Computed values

amorphous-phase InGaZnO4, O atom (bonded to 3 In and 1 Zn at 2.06 to 2.20 Å), quenched sample no. 3, free of defects by r2SCAN with semicore states (remark: such values missed their lab check; a learned potential made the glass) → oxygen-17 quadrupolar coupling C_Q 1.97 MHz